Compound & Symmetry & Case & Functional & Remark & Result & measured \\
\hline
Sc2IrPd & Fm-3m & - & GGA-PBEsol & - & total magnetic moment per atom 0.0 μB per atom & - \\
rhombohedral germanium(II) selenide & R3m & - & r²SCAN+rVV10 & - & ρ 5.49 g cm⁻³; signed distance to the hull of all other phases (positive above) 53 meV atom⁻¹; cohesion energy 3.57 eV/atom & GeSe (Pnma): density 5.6 g/cm³, cohesive energy 642 kJ/mol, or 3.33 eV per atom (heats of formation) \\
Sm2CoAlO6 & P21/c & - & r²SCAN+U & 4f levels left out & theoretical direct band gap 1.98 eV & - \\
magnesium rhodium hydride (MgRhH$_{2}$) & P4/mmm & wavelength: 633, thickness: 10 & r²SCAN+rVV10, for the best-conducting or the mean polarisation & - & energy ħω_pl of the lowest plasma resonance (highest-conductivity or mean polarisation) 20.41 eV & - \\
sodium lithium iodide (NaLiI$_{2}$) & I$\bar{4}$2d & - & r²SCAN & - & maximum electromechanical coupling coefficient k_t² 4.5 %; largest e$_{33}$ over all crystal orientations 0.19 C/m²; maximum effective transverse piezoelectric coefficient e$_{31}$,f 0.23 C/m²; maximum piezoelectric energy-harvesting FOM (e$_{31}$,f)²/(ε_0ε_r) 1.3 GPa; hydrostatic piezoelectric coefficient d$_{h}$ 0.0 pC/N & - \\
sodium zinc phosphide (NaZn$_{4}$P$_{3}$) & R$\bar{3}$m & - & rev-vdW-DF2 & - & theoretical energy band gap 0.4 eV & - \\
B1 N1 Zn8 & P3m1 & - & r²SCAN & - & ρ 6.27 g cm⁻³; signed distance to the hull of all other phases (positive above) 40 meV atom⁻¹; cohesion energy 2.51 eV/atom; density of states at the Fermi level 0.17 per eV per atom & - \\
cesium aluminum hydride (Cs$_{2}$AlH$_{5}$) & I4mm & - & r²SCAN & - & ρ 2.97 g cm⁻³; signed distance to the hull of all other phases (positive above) 18 meV atom⁻¹; cohesion energy 2.39 eV/atom & - \\
Cs2Cl3 & P42/mnm & - & r²SCAN+rVV10 & - & photon-energy span of the hyperbolic band 1.62 eV; minimum ħω_p over polarizations 0.01 eV; LSPR quality factor −ε′/ε″ (λ = 633 nm) 0.00 & - \\
lithium nickel nitride (Li$_{5}$NiN$_{2}$) & P2/m & - & r²SCAN & - & cell volume per atom 10 Å³ per atom & - \\
cesium palladium sulfide (Cs$_{2}$PdS$_{2}$) & Immm & - & r²SCAN+rVV10 & - & cell volume per atom 29 Å³ per atom & - \\
silver magnesium scandium chloride (AgMgScCl$_{6}$) & P312 & - & r²SCAN+rVV10 & - & lightest principal electron mass 5.41 mₑ; m*$_{e}$ along the heaviest axis 40.83 mₑ; conduction-band density of states effective mass 11.72 mₑ; energy separation to the next conduction band at the CBM 0.27 eV; closest approach in energy of the next band to the lowest conduction band in the vicinity of the CBM 0.03 eV; m$_{h}$* along the lightest direction 2.38 mₑ & - \\